DFT (r2SCAN) predicts that a Cl dopant on an O site in cubic Y₂O₃ in Ia-3 (in its lowest form at each charge) (remark: not checked against measurements) has an Ω_rel at q = 0 of 14.0 Å³.
hybrid DFT (HSE06) predicts that a complex of a Zn-site vacancy and a Li dopant on a Zn site in ZnO (in the lowest form on its migration path) (remark: the pair may not be bound; a rival form or path lies close; not checked against measurements) has a relaxation volume for q = -3, EF at the VBM of 1.0 Å³ and a relaxation volume for q = -3, EF at the CBM of -6.8 Å³.
DFT (r2SCAN) gives interstitial C in zinc-blende GaP in F-43m (in the lowest form on its migration path) (remark: not checked against measurements) an Ω_rel at q = 0 of 9.7 Å³.
DFT (r2SCAN) gives an Ir dopant on a Si site in MoSi₂ in I4/mmm an Ω_rel (supercell size: 225 sites) of 6.2 Å³, a nearest defect atom–Si distance of 2.47 Å, a distance of the Ir defect atom from the centre of its site of 0.18 Å and a Bader charge of the Ir defect atom of -1.28 e.
DFT (r2SCAN) gives a complex of a C-site vacancy and a N dopant on a C site in zinc blende SiC (in its lowest form at each charge) (remark: not checked against measurements) a relaxation volume for q = -1, EF at the VBM of -1.4 Å³, a relaxation volume for q = -1, EF at the CBM of -1.0 Å³, a min. slope of formation energy vs. (001) biaxial tensile strain across orientational variants of the defect, q = -1, EF = VBM of -37 meV/%, a largest (most positive) strain derivative of the formation energy among defect orientations, (001) biaxial tension, charge state -1, Fermi level at the valence band maximum of 59 meV/%, a dE_f/dε for uniaxial stress ∥ [110] (ε > 0 in tension, q = -1, EF = E_VBM, min. over orientations) of -106 meV/% and a max ∂E_form/∂ε for [110] uniaxial stress, tension positive, maximum taken over orientations, charge state q = -1, εF = VBM of 169 meV/%.
DFT (r2SCAN) gives a substitutional Tl dopant in Si (in its lowest form at each charge) a relaxation volume for q = -1, EF at the VBM of 12.1 Å³, a relaxation volume for q = -1, EF at the CBM of 14.9 Å³, a biaxial strain coefficient of the formation energy ((001) plane, tensile strain positive) in charge state -1, Fermi energy at the valence-band maximum of -93 meV/% and a linear coefficient of E_f(ε) for uniaxial stress in the [110] direction, ε > 0 in tension, charge state -1, εF at the VBM of -43 meV/%.
RPBE gives an In dopant on a Ru site in B2 RuAl in Pm-3m (remark: not checked against measurements) a relaxation volume ΔV_rel of 8.6 Å³, a strain derivative of the formation energy under tensile biaxial strain in the (001) plane of -110 meV/% and a dE_f/dε (uniaxial stress ∥ [100], tensile ε > 0) of -38 meV/%.
hybrid DFT (HSE06) gives a complex of a Li dopant on a Zn site and a Hf dopant on an In site in InGaZnO₄ in P2/m (with its cations ordered, in its lowest form at each charge) (remark: the pair may not be bound; not checked against measurements) a relaxation volume for q = +2, EF at the VBM of 3.8 Å³ and a relaxation volume for q = +2, EF at the CBM of 11.1 Å³.